Simulation summary

r2SCAN gives Sr2Cu3InSn4 in #115 a B_0 of 60 GPa.

r2SCAN gives MnCo4In in #216 a colour parameter L* of 81, a redness (a*) of 3, a CIELAB b* of 3 and a metric chroma C*_ab of 4.

r2SCAN+U gives ZnNi2O4 in Cm an effective electron mass at 2° to the [101] direction of 0.84 m₀, an effective electron mass at 22° to the [10−1] direction of 1.1 m₀ and a m_e* along b of 1.1 m₀.

r2SCAN+rVV10 gives TlPb2LaSe4 in #10 a calculated E_g^dir (with SOC) of 0.56 eV.